DFT results

We ran r²SCAN+rVV10 on monoclinic C₆H₁₃O₃P (space group P2₁/m, No. 11) and found that its elastic modulus c46 is -0.2 GPa. We ran r²SCAN on monoclinic Ti₃Ni₂Rh (space group P2/m, No. 10) and found that its elastic modulus c11 is 254 GPa, its elastic modulus c12 is 122 GPa, its elastic modulus c13 is 153 GPa, its elastic modulus c22 is 255 GPa, its elastic modulus c23 is 138 GPa and its elastic modulus c33 is 265 GPa. We ran r²SCAN on monoclinic LaNi₃ZnAl (space group P2/m, No. 10) and found that its elastic modulus c11 is 183 GPa, its elastic modulus c12 is 102 GPa, its elastic modulus c13 is 71.9 GPa, its elastic modulus c22 is 192 GPa, its elastic modulus c23 is 88.1 GPa and its elastic modulus c33 is 174 GPa. We ran r²SCAN on tetragonal Pd₂CuAl (space group I4/mmm, No. 139) and found that its elastic modulus c11 is 249 GPa, its elastic modulus c12 is 132 GPa, its elastic modulus c13 is 158 GPa, its elastic modulus c33 is 205 GPa, its elastic modulus c44 is 98.5 GPa and its elastic modulus c66 is 82.0 GPa.